Q: What does PBE0-D3(BJ)//ωB97X-D3(BJ) give for gaseous Hf(NMe2)3 (name: tris(dimethylamido)hafnium) (remark: not checked against measurements; more diffuse functions might bind the anion more)?
A: The adiabatic electron affinity (AEA) is 0.10 eV and the vertical electron detachment energy of the anion is 0.13 eV.

Task: estimate the r²SCAN on an unrelaxed geometry taken from a crystal result for gaseous FeRu2(CO)12 (from the crystal with space group Aea2, 4 formula units per primitive cell).
Answer: energy of the S = 1 state relative to the S = 0 state 169 kJ/mol, energy of the S = 2 state relative to the S = 0 state 423 kJ/mol, energy of the S = 3 state relative to the S = 0 state 754 kJ/mol, energy of the S = 4 state relative to the S = 0 state 1098 kJ/mol and energy of the S = 5 state relative to the S = 0 state 1463 kJ/mol

Task: estimate the B2GP-PLYP-D3(BJ)//ωB97X-D3(BJ) result for the gas-phase dissociative electron attachment e⁻ + SiH2(OEt)2 → SiH(OEt)2 + H⁻ (remark: not checked against measurements).
Answer: thermochemical threshold Eth(0 K) 3.44 eV

Q: What does rev-vdW-DF2 on r²SCAN+rVV10 geometries give for the reaction Si-N + NH3 → Si-NH2 + H-N of one molecule with one Si-N bond in amorphous Hf2Si2O5N2 (mean over 3 typical bonds) (remark: barely checked against measurements; a learned potential made the glass; probably about 0.2 eV too low, to judge by coupled cluster on molecules; the search is unsure in glasses with a metal; at some sites the attacked bond doesn't fully break; at some sites a higher saddle may lie on the way)?
A: The transition-state energy relative to the gas-phase molecule and pristine glass is 2.10 eV.

Task: estimate the PBEsol + Boltzmann transport result for 211 MAX phase Ti₂AlC (remark: the same calculation in r2SCAN missed its lab check).
Answer: phonon-limited electrical resistivity along a at 373 K 11.3 μΩ cm, ρc(373 K), phonon-limited 45.5 μΩ cm and average electrical resistivity over crystal directions at 373 K, phonon scattering only 15.1 μΩ cm

Q: What does transition-state theory on optB88-vdW//r²SCAN+rVV10 give for the reaction MoCl5 → MoCl4* + Cl* (opening one of the surface's Si-O bonds) on a-SiO₂ substrate with 4.1 Si-CH₃ sites per square nanometre (1.45 nm² periodic slab, gas held at 10 Pa) (remark: r2SCAN+rVV10 missed its lab check on sticking probabilities; may include the release of crowding strain; one patch of a glass that a learned potential made; the product can fall back, so it assumes a further step that takes 1 s; the slab may have a lower form; with estimated vibrations)?
A: The log10 of the net rate per site in s⁻¹ at 150 °C, ignoring competing reactions is -25.7, the log10 of the net rate per site in s⁻¹ at 250 °C, ignoring competing reactions is -23.2, the log10 of the net rate per site in s⁻¹ at 350 °C, ignoring competing reactions is -21.5 and the log10 of the net rate per site in s⁻¹ at 450 °C, ignoring competing reactions is -20.2.

Q: What does LC-ωPBE-D3(BJ)/SMD//B3LYP-D4 with no outer waters and a literature proton hydration energy give for the dissociation step [InCl₂(H₂O)₄]⁺ = [InCl₂(OH)(H₂O)₃] + H⁺ (aqueous) (remark: the same calculation in ωB97M-V/SMD missed its lab check; the method's mean absolute error on like measurements is 4.1 log units)?
A: The pKa value at 25 °C is 6.1.

Q: What does PBEsol ΔSCF on r²SCAN+rVV10 geometries give for an F atom (bonded to Al; one of 3 alike) of gaseous aluminium trifluoride (AlF3) (molecule in vacuo) (remark: its lab check passed, but lacked some of these elements)?
A: The F 1s core-electron binding energy (CEBE) relative to vacuum after calibration to a single measured line is 693.15 eV and the F 1s XPS chemical shift referenced to the F atom bonded to H in the free HF molecule is -1.16 eV.

Q: What does transition-state theory on r²SCAN+rVV10 give for the reaction BuSH → SBu* + H* (by S-H scission, on the surface's metal atoms; BuSH = butanethiol) on bare TiN(100) (1.16 nm² cell, gas at 10 Pa) (remark: this method missed its lab check on sticking probabilities; a structure isn't fully relaxed)?
A: The Arrhenius activation energy Ea with the adsorbed state as initial state, T = 250 °C is 0.54 eV, the log10(A / s⁻¹) for the reaction from the adsorbed state at 250 °C is 13.4, the log10 of the first-order rate constant for reaction of the adsorbed species, in s⁻¹, at 250 °C is 8.2, the lg(k_rev/s⁻¹), T = 250 °C is 4.2 and the log10 of the reaction probability per surface collision at 250 °C is -0.4.

Q: What does HSE06 give for t-phase Hf₀.₅Zr₀.₅O₂ (space group P42/nmc) with 6.25 cation% Sc and 3.12 cation% W (zero pressure, one Zr₁₅Hf₁₄Sc₂WO₆₄ SQS) (remark: the same calculation in r2SCAN+rVV10 missed its lab check)?
A: The average low-frequency dielectric constant at constant strain is 59.4, the lowest eigenvalue of the clamped static dielectric tensor is 19.4, the intermediate principal static dielectric constant (strain-clamped) is 64.7 and the maximum principal value of the clamped static dielectric tensor (constant strain) is 94.0.

Q: What does ωB97M-V//ωB97X-D3(BJ) give for gaseous NiCl2(SMe2) (name: dichloro(dimethyl sulfide)nickel) (remark: not checked against measurements; a ground state's spin is unsure; spin-contaminated)?
A: The adiabatic ionization energy (AIE) is 9.31 eV.

Q: What does r²SCAN on r²SCAN+rVV10 geometries give for a surface O atom (bonded to H and Hf, and to Si of the adsorbate; 0.3 Å above the adsorbate-free surface's top heavy atom) beside intact adsorbed SiCl4 on hydroxylated monoclinic HfO2(-111), with 2.3 terminal OH and 2.3 bridging OH per nm² (coverage 0.76 per nm²) (remark: at best metastable, as a reacted form is lower)?
A: The ground-state q_Bader(O) is -1.46 e and the q_Bader(O) with the core hole (hole charge included) is -1.09 e.

Task: estimate the PBE0-D3(BJ) result for the gas-phase reaction TiI(NMe2)3 → TiI(NMe2)2 + NMe2.
Answer: r(Ti-N), leaving ligand, reactant geometry 1.868 Å, summed Wiberg-Mayer bond order to the departing ligand 1.08, relaxed force constant of the bond that breaks 339 N/m, total Bader charge of the departing ligand in the reactant complex -0.45 e and De to unrelaxed fragments 358 kJ mol⁻¹

Task: estimate the LC-ωPBE-D3(BJ)/SMD//B3LYP-D4 result for Si-O hydrolysis aided by H2NCH2CH2NH2 (aqueous, SiO₂ modeled as the cluster Si(OH)₃-OSi(OH)₃) (3 additional explicit water molecules, 1 M etchant, associative mechanism) (remark: this method missed its lab check; the change with temperature is unreliable).
Answer: common logarithm of the transition-state theory (TST) rate per bond per second in 1 molar etchant at 80 °C 4.9

Q: What does r²SCAN+rVV10 give for a free-standing ZrO₂ slab (parent phase: tetragonal P42/nmc, orientation: (101), cation layers: 5) (hkl for a 3.6 × 3.6 × 5.2 Å cell, 1 O_ads (peroxo) per 45 Å² cell per side) (remark: not checked against measurements)?
A: The surface formation energy (mean of both faces, relative to the crystal and free O2 at 0 K) is 1.44 J/m², the ΔE vs. bulk m-phase (P21/c) and free O₂ at 0 K is 469.1 meV per cation, the total energy of the corresponding bulk phase relative to the bulk m-phase (P21/c) is 60.9 meV per cation, the reaction energy per O added to the bare film as a peroxide from O₂ (negative if favourable) is -0.064 eV, the magnitude of the vacuum-level offset between the two faces is 0.00 eV and the ionisation energy minus that of the adsorbate-free film (taken from the bulk valence band edge, mean of both sides) is 0.61 eV.

Q: What does RPBE ΔSCF on r²SCAN+rVV10 geometries give for a surface Ru atom (bonded to H and 9 Ru; level with the adsorbate-free surface's top heavy atom; one of 6 alike) beside reacted PH3 (split into P (on Ru) and 3 × H (on Ru)) on bare Ru(0001) (coverage 0.99 per nm²) (remark: its lab check passed, but had no case like this; other products may be lower)?
A: The Fermi-referenced Ru 3d5/2 XPS binding energy calibrated to a single measured peak is 279.70 eV and the EB(Ru 3d5/2) − EB(substrate Ru 3d5/2) is -0.29 eV.

Task: estimate the ωB97M-V//ωB97X-D3(BJ) result for gaseous CH3CBr(CH2)CH3 (remark: not checked against measurements).
Answer: electron affinity (adiabatic, anion in loosely held pieces) 3.33 eV

Task: estimate the r²SCAN+rVV10 result for regular Zn–O bond near the interface between amorphous In₃GaZn₂O₈ and amorphous Al₂O₃ on top of it (0.6 Å into the amorphous In3GaZn2O8 from interface 2, total charge 0, reaction: Zn-O + H2 → Zn-H + H-O) (remark: one path at one site in one model; may include a change elsewhere in the stack; not checked against measurements).
Answer: relative energy of the transition state (zero: separated neutral site and H₂ gas molecule) 1.67 eV and relative energy of the final state (zero: separated neutral site and H₂ gas molecule) 0.65 eV

Task: estimate the optB88-vdW//rev-vdW-DF2 result for NH-covered Al/Ni-terminated NiAl(110) (surface cell area 0.94 nm²) (remark: not checked against measurements; the surface itself rearranges; at best metastable in rev-vdW-DF2).
Answer: ΔEf per adsorbate at 13.8 nm^-2 vs. NH₃(g) and H₂(g), mean -0.02 eV

Task: estimate the HSE06 on r²SCAN geometries result for a Zn atom (with a share of the trapped electrons; neighbours O at 1.91, 1.99 and 2.10 Å; nearest metal Zn at 2.42 Å; 1.83 Å from the defect) at an O vacancy (charge 0; the missing O was bonded to 1 In and 3 Zn; nearest metals Zn at 1.5 Å, Zn at 1.7 Å, Zn at 1.8 Å, In at 2.3 Å and Zn at 3.3 Å) in amorphous phase of In-Ga-Zn-O with 1:1:4 cation stoichiometry (remark: such values missed their lab check; a learned potential made the glass).
Answer: C_Q(⁶⁷Zn) 21.3 MHz and electric field gradient asymmetry parameter 0.79

Task: estimate the r²SCAN-D4//ωB97X-D3(BJ) result for the gas-phase reaction HfCpCl3 + B(OH)(OSiH3)2 → Hf(OB(OSiH3)2)Cl3 + CpH (second reactant: a molecular model of boron's hydroxyl; surface modeled: silica) (remark: not checked against measurements).
Answer: ΔrH(298 K) 21.3 kJ mol⁻¹

Task: estimate the r²SCAN+rVV10 result for polar orthorhombic (Pca2_1) ZrO₂, Al on 6.25% of cation sites, Ge on 3.12% of cation sites, compensating O vacancies on 1.56% of O sites (cell relaxed to zero stress, single Zr₂₉Al₂GeO₆₃ SQS, all units switched together through Pbcm, oxygen penetrating the cation planes) (remark: the polar phase is strongly distorted).
Answer: transition-state volume per cation 32.62 Å³ and calculated band gap (at the transition state) 3.68 eV

Q: What does r²SCAN+rVV10//rev-vdW-DF2 give for cyclo[CCCHCHCH]/CsCl-type RuSi(110) (Ru/Si termination) (remark: the same calculation in rev-vdW-DF2 missed its lab check)?
A: The formation energy ΔEf with respect to gaseous CH₄ and H₂ is 7.32 eV.

Task: estimate the r²SCAN with semicore states result for an O atom (bonded to 1 In and 2 Ga at 1.84 to 2.17 Å) in amorphous In-Ga-O with In:Ga = 1:1 (pristine structure from quench run 3) (remark: such values missed their lab check; a learned potential made the glass).
Answer: C_Q(¹⁷O) 4.37 MHz

Task: estimate the CCSD(T)//PBE0-D3(BJ) result for the gas-phase reaction InMe3(NHMe2) → InMe3 + HNMe2.
Answer: ΔH_diss(298 K) of the bond 81.9 kJ mol⁻¹

Task: estimate the r²SCAN+rVV10 on r²SCAN geometries result for a single Mo interstitial in amorphous SiOₓ, x = 1.5 (ensemble mean over amorphous models, lowest-energy site in each) (remark: not checked against measurements; the glass is a bond-switching model).
Answer: trap level Et − Ev (+/0) 0.49 eV

Q: What does detailed balance with unit sticking on RPBE//rev-vdW-DF2 give for AlF3 adsorbed on Ir(111) (remark: the same calculation in rev-vdW-DF2 missed its lab check on binding energies)?
A: The desorption rate constant at 200 °C, log10(k/s⁻¹) is 12.0, the desorption rate constant at 300 °C, log10(k/s⁻¹) is 12.7 and the desorption rate constant at 400 °C, log10(k/s⁻¹) is 13.2.

Q: What does r²SCAN + spin-orbit coupling + Boltzmann transport with a constant mean free path give for Sr₂Pd₃P₃ [Immm, #71] (r²SCAN geometry, a < b < c setting) (remark: the same calculation in r2SCAN missed its lab check; a component's sign depends on the scattering that is assumed; so anisotropic that a polycrystal's value can lie far from the mean)?
A: The ordinary Hall coefficient R0 at 295 K in a weak field parallel to a (negative for electron-like carriers) is 4.66 ×10⁻¹⁰ m³/C, the ordinary RH at 295 K (H ∥ b, low-field limit, negative if electron-like) is 9.81 ×10⁻¹⁰ m³/C, the low-field ordinary RH (295 K, H ∥ c) is 0.809 ×10⁻¹⁰ m³/C and the direction-averaged ordinary low-field Hall coefficient RH at 295 K (negative for electrons) is 5.09 ×10⁻¹⁰ m³/C.

Task: estimate the rev-vdW-DF2 result for CHCHCCHCHCHC/Rh(111).
Answer: Bader charge on the adsorbate (net) -0.69 e, adsorption-induced work function change at a coverage of one adsorbate per 1.01 nm² -0.91 eV and upper end of the adsorbate's harmonic vibrational spectrum 3069 1/cm

Q: What does transition-state theory on HSE06-D3(BJ)//r²SCAN+rVV10 give for the reaction [C2H3O2]* + Mo(MeCp)(CO)2(NO) → [C2H3O2]Mo(MeCp)(CO)(NO)* + CO (Mo(MeCp)(CO)2(NO) = dicarbonyl(methylcyclopentadienyl)(nitrosyl)molybdenum) at a full inhibitor layer of acetic acid (bound by AcOH + OH* → C2H3O2* + H2O; 5.4 per nm²), less one molecule per cell, on amorphous Al2O3 with 7.2 OH per nm² (1.11 nm² cell, gas at 10 Pa) (remark: not checked against measurements; an unconfirmed saddle; one patch of a glass that a learned potential made; the reference layer relaxed to a lower form; the slab has a lower form; with estimated vibrations)?
A: The Arrhenius activation energy Ea with the adsorbed state as initial state, T = 250 °C is 2.01 eV, the log10 of the first-order rate constant for reaction of the adsorbed species, in s⁻¹, at 250 °C is -6.5, the lg(k_rev/s⁻¹), T = 250 °C is 5.6 and the log10 of the reaction probability per surface collision at 250 °C is -16.1.

Task: estimate the HSE06 on r²SCAN geometries result for a Ga atom (neighbours O at 1.83, 1.84, 1.85 and 1.87 Å; nearest metal Ga at 3.04 Å; 4.5 Å from the defect) at an O vacancy (charge +1; the missing O was bonded to 2 In and 1 Ga; nearest metals In at 1.6 Å, In at 2.3 Å, Ga at 2.8 Å, Zn at 3.3 Å and Ga at 3.4 Å) in amorphous phase of In-Ga-Zn-O with 1:3:2 cation stoichiometry (remark: a learned potential made the glass; this form is never the stable one in HSE06).
Answer: s-like net spin within the atom's PAW radius 0.003 electrons, p-projected spin density integrated over the atomic PAW sphere 0.003 electrons and net spin of d character in the atom's projector augmented-wave sphere 0.001 electrons

Q: What does ωB97M-V//ωB97X-D3(BJ) give for loss of I⁻ from gaseous InFI₂⁻ to give InFI (remark: not checked against measurements)?
A: The energy change on dissociation at 0 K is 1.99 eV.